Ga5As3Sb2 in Cm
functional: revTPSS
calculated band gap: 0.00 eV
measured: GaAs0.6Sb0.4 (alloy, F-43m): band gap = 0.95 eV (298 K, E0 transition; flash-evaporated films and bulk samples, optical measurement)

Si5C2Ge3 (1 0 0) in I-4m2, 5.4 Å slab
functional: PET-OMAD-S (machine-learned potential)
surface energy γ: 1.19 J/m²